Simulation summary

Task: estimate the PBEsol result for double perovskite Sr₂AlTaO₆.
Answer: calculated least direct gap 3.65 eV and calculated band gap with spin-orbit coupling 3.55 eV

Q: What does HSE06 give for Li₁₀Mg₃Zn₇N₁₀ (C222, #21)?
A: The calculated least direct gap is 2.45 eV.

Task: estimate the HSE06 result for Sc₆MoO₁₂ (R3̄, #148).
Answer: calculated least direct gap 4.06 eV, calculated band gap with spin-orbit coupling 3.95 eV, density 4.33 g/cm³ and energy above competing phases 38 meV/atom

Task: estimate the HSE06 result for Cs₂AgI₃ (Pnma, #62).
Answer: calculated least direct gap 3.82 eV

Task: estimate the HSE06 result for Ge17Te2 (R-3m).
Answer: calculated least direct gap 0.46 eV

Q: What does HSE06 give for Ac₂ScGaO₆ (P2₁/c, #14)?
A: The calculated least direct gap is 5.84 eV.

Task: estimate the HSE06 result for elpasolite Cs₂NaBiBr₆.
Answer: calculated least direct gap 4.10 eV and calculated band gap with spin-orbit coupling 3.11 eV

Q: What does r2SCAN+U+rVV10 give for CuAl₂O₄ (I4₁/amd, #141)?
A: The calculated least direct gap is 1.71 eV.

Task: estimate the HSE06 result for NaLa(O₂)₂ (I4₁/amd, #141).
Answer: calculated least direct gap 5.10 eV

Task: estimate the HSE06 result for WO₃ (P6, #168).
Answer: calculated least direct gap 3.84 eV
Experimentally, WO3 (P21/c) has a smallest direct gap of 3.5 eV (direct optical gap, photoelectrochemical).

Q: What does HSE06+D3 give for CsCaSb (P4/nmm)?
A: The calculated least direct gap is 2.59 eV, the calculated band gap with spin-orbit coupling is 2.29 eV, the density is 4.04 g/cm³ and the energy above competing phases is -69 meV/atom.

Q: What does HSE06 give for MgBeSn2P4 (I-4)?
A: The calculated least direct gap is 1.94 eV and the calculated band gap with spin-orbit coupling is 1.84 eV.

Task: estimate the HSE06 result for LiTi₂N₃ (Cmcm, #63).
Answer: calculated least direct gap 0.72 eV and density 3.63 g/cm³

Task: estimate the HSE06 result for MgAgAs-type LuAuSn.
Answer: calculated least direct gap 1.30 eV and calculated band gap with spin-orbit coupling 0.00 eV

Q: What does r²SCAN give for Y₂HfSnW₂O₁₂ (Pc, #7)?
A: The calculated least direct gap is 1.04 eV.

Task: estimate the HSE06 result for RaCO3 (P21/m).
Answer: calculated least direct gap 6.31 eV

Task: estimate the HSE06 result for BSe (P3̄m1, #164).
Answer: calculated least direct gap 3.97 eV and calculated band gap with spin-orbit coupling 2.65 eV

Q: What does r²SCAN give for Al2SeS (R3m)?
A: The calculated least direct gap is 2.88 eV.

Task: estimate the HSE06 result for RbClO₄ (P6₃mc, #186).
Answer: calculated least direct gap 7.77 eV

Q: What does HSE06 give for K₈Sr₈BiV₇O₃₂ (P1, #1)?
A: The calculated least direct gap is 3.69 eV.

Task: estimate the HSE06 result for AgAl₃P₂S₂ (Pmc2₁, #26).
Answer: calculated least direct gap 3.06 eV

Task: estimate the HSE06 result for Ag₆GeO₄(SO₄) (I4₁/amd, #141).
Answer: calculated least direct gap 0.88 eV, calculated band gap with spin-orbit coupling 0.87 eV, density 6.27 g/cm³ and energy above competing phases -2 meV/atom

Task: estimate the HSE06 result for Bi₂Mo₃O₁₂ (Pbcn, #60).
Answer: calculated least direct gap 4.43 eV and calculated band gap with spin-orbit coupling 3.59 eV
Measurements on Bi2Mo3O12 (P21/c) find a band gap of 2.88 eV.

Q: What does r2SCAN+U+rVV10 give for Fe₂Cr₃O₁₂ (Pbcn, #60)?
A: The calculated least direct gap is 2.30 eV.

Task: estimate the HSE06 result for monoclinic AgO.
Answer: calculated least direct gap 1.09 eV

Q: What does HSE06 give for IrBiSb (P2₁/c, #14)?
A: The calculated least direct gap is 0.65 eV.

Task: estimate the HSE06 result for chalcopyrite BeSiAs₂.
Answer: calculated least direct gap 1.65 eV, calculated band gap with spin-orbit coupling 1.54 eV, density 4.12 g/cm³ and energy above competing phases -111 meV/atom

Q: What does r²SCAN give for Zn3Sc3N5 (P63/mmc)?
A: The calculated least direct gap is 1.37 eV.

Task: estimate the HSE06 result for SbTeSe (C2/m, #12).
Answer: calculated least direct gap 0.71 eV and calculated band gap with spin-orbit coupling 0.20 eV

Task: estimate the HSE06 result for SrAl₄O₇ (P6₃/m, #176).
Answer: calculated least direct gap 6.29 eV
When SrAl4O7 (C2/c) is measured, the optical gap is 5.11 eV (powder, doped with 15% Dy3+, combustion synthesis, UV absorption).

Q: What does r2SCAN0 give for cubic AlF₃?
A: The calculated least direct gap is 12.44 eV, the density is 3.06 g/cm³ and the energy above competing phases is 8 meV/atom.
When AlF3 (R-3c) is measured, the band gap is 11.0 eV (approximate value) and the density is 3.07 g/cm³ (288 to 298 K).

Task: estimate the HSE06 result for Gd3SiO5N (Cmc21).
Answer: calculated least direct gap 4.62 eV and calculated band gap with spin-orbit coupling 4.59 eV